First-principles data

Compound  Symmetry  System  Method  Binding energy of one added He atom [eV]  Volume that one added He atom takes up [Å³]  Change of the cell's net moment with one He atom added [μB]
Hf$_9$N$_{10}$  P$\bar{1}$, no. 2  He$_\text{i}$  r2SCAN  -0.73  1.5  0.00